Q: What does DFT-PBEsol give for Sc3Hf2ZrIr6 (Cmmm)?
A: The volume per atom is 16.7 Å3/atom.

Q: What does DFT (r2SCAN) give for C8H9N3O2Se2 (P-1) (remark: doubtful: it includes the strain energy of another functional's geometry)?
A: The E_f is -0.04 eV per atom.

Task: estimate the hybrid DFT (HSE06) result for ordered GeSe0.5Te0.5 (Cm) ((001) in-plane biaxial strain of +1.5%).
Answer: distance from Se to its farthest first-shell neighbor 3.251 Å and strain component in the direction normal to (001) -1.150 %

Q: What does rev-vdW-DF2 give for Al2B2N3P (R3m)?
A: The near-Fermi-level density of states (DOS, window half-width ≈ 0.2 eV) is 0.065 states/eV per atom.

Q: What does WC give for Zr6In2N (P4/mmm) (-0.5% uniaxial strain along [110])?
A: The near-Fermi-level density of states (DOS, window half-width ≈ 0.2 eV) is 1.012 states/eV per atom.

Q: What does BLYP+U give for ZnCdMnNbO6 (P1) (ferromagnetic)?
A: The largest single-site spin moment (m_max) is 3.823 μ_B.

Q: What does r2SCAN+D3(BJ) give for C5H5NTe3 (P-1)?
A: The volume per atom is 14.9 Å3/atom.

Task: estimate the DFT (r2SCAN) result for VCoGe (P-43m).
Answer: near-Fermi-level density of states (DOS, window half-width ≈ 0.4 eV) 0.437 states/eV per atom and energy per atom referenced to the F-43m atomic arrangement 307.8 meV/atom

Q: What does GW (G0W0 from r2SCAN) give for ordered Cd0.6Hg0.4Te (Imm2)?
A: The theoretical bandgap is 0.79 eV.

Task: estimate the DFT (r2SCAN) result for Ir8Ni3 (C2/m) (under 2.5 GPa pressure).
Answer: a-axis length 8.428 Å, lattice parameter b 3.729 Å, cell parameter along the c axis 9.599 Å, volumetric mass density 19.50 g/cm³, average distance from each atom to its closest neighbor 2.634 Å and smallest first-neighbour distance of iridium 2.625 Å

Q: What does r2SCAN+rVV10 give for MoTi2S4Se2 (P-3m1) (cell parameters taken from MoSn2S4Se2)?
A: The average distance from each atom to its closest neighbor is 2.492 Å and the Ti-site bond length averaged over the 6 nearest neighbours is 2.519 Å.

Task: estimate the DFT-PBEsol result for ordered Mg0.25Cd0.75Se (C2/m).
Answer: volume per atom 21.9 Å3/atom